Simulation summary

Q: What does RPBE on rescaled PBEsol geometries give for a foreign In atom on the (111) crystal face of Co (cobalt) (Fm-3m) (unreconstructed, with the B step (close-packed, with a triangular microfacet), on the vicinal (332) surface with terraces 11.3 Å wide, one In per 7.3 Å of step, relative to In in place of a top-layer Co atom in the terrace's middle) (remark: not checked against measurements)?
A: The site energy E_site of an impurity substituting for a host Co atom in the step-edge row is -0.33 eV, the site energy for substitution of a top-layer Co atom at the foot of the step is 1.35 eV, the energy of the adatom site at the step, with the extra Co atom at its bulk chemical potential is -0.16 eV and the terrace adatom site energy E_site (bulk reference for the extra host Co atom) is 0.13 eV.